First-principles data

slab of Si(110) whose top-layer atoms are each capped with one H, etch step (*Si)(*SiH)2SiF + H2O(g) → (*SiH)2SiF(OH) + *SiH (H2O breaking the Si-Si back bond), A_cell = 1.25 nm² | HSE06-D3(BJ)//r²SCAN+rVV10 (remark: not checked against measurements) | pre-reaction adsorption energy (negative = favorable): -0.21 eV | ΔE (separated reactants → product): -0.40 eV
hydroxylated (101) face of α-cristobalite (SiO2) bearing 4.9 Q³ silanols per nm², etch step (*CH2)SiF2(CH3) + H2O(g) → *CH3 + SiF2(CH3)(OH)(g) (H2O breaking the last Si-C back bond), A_cell = 1.63 nm² | rev-vdW-DF2//r²SCAN+rVV10 (remark: not checked against measurements) | pre-reaction adsorption energy (negative = favorable): -0.63 eV | E_rxn (non-interacting products minus non-interacting reactants): -0.65 eV | reaction energy ΔE at the most favourable site found (isolated reactants to isolated products): -0.71 eV | relative energy of the adsorbed product state (separated reactants = 0): -1.05 eV | desorption energy of the gas-phase product: 0.39 eV
Ge(100)-(2×1) with one OH and one H per dimer, all OH on the same side of the dimer row, reaction O-H* + HfCl4 → O-HfCl3* + HCl (first ligand exchange), in-plane supercell area 1.28 nm² | RPBE//r²SCAN+rVV10 (remark: not checked against measurements) | adsorption energy prior to reaction, negative for binding: -0.13 eV | reaction energy with both reactants and products at infinite separation: 0.36 eV | energy change from separated reactants to products still adsorbed on the surface: 0.45 eV | E_des of the gaseous product: -0.09 eV
non-crystalline Si3N4 with surface concentrations [NH2] = 4.3 nm⁻² and [NH] = 4.3 nm⁻², etch step (*N)2(*NH)Si(NH2) + HF(g) → (*N)2SiF(NH2)···*NH2 (HF adding across the Si-N back bond (to *NH)), at the Si that starts bonded to N at 1.71, N at 1.71, N at 1.81 and N at 1.85 Å, 1.16 nm² cell | RPBE//r²SCAN+rVV10 (remark: not checked against measurements; one patch of a glass that a learned potential made; one site of one small amorphous model; the surface is metastable, as it has a lower form) | pre-reaction adsorption energy (negative = favorable): -0.57 eV
Cl-covered Si(001)-2×1, reaction SiH3(g) + Cl* → SiH3Cl(g) (abstraction by a radical) at a surface Ge atom next to Ge, 2.36 nm² cell | rev-vdW-DF2//r²SCAN+rVV10 (remark: not checked against measurements) | adsorption energy prior to reaction, negative for binding: -0.20 eV | reaction energy with both reactants and products at infinite separation: -1.05 eV | energy change from separated reactants to products still adsorbed on the surface: -1.32 eV | E_des of the gaseous product: 0.26 eV
clean β2(2×4)-reconstructed GaAs(001), reaction In(CH3)3(g) → In(CH3)2* + CH3* (dissociative adsorption; In(CH3)2 goes to the As atom and CH3 to the Ga atom) at a threefold atom at the trench's edge and the dimer atom that it bears (bare Ga and bare As), in-plane supercell area 2.55 nm² | ωB97M-V//r²SCAN+rVV10 (remark: not checked against measurements) | adsorption energy prior to reaction, negative for binding: -0.75 eV | reaction energy ΔE, separated reactants → product: -1.89 eV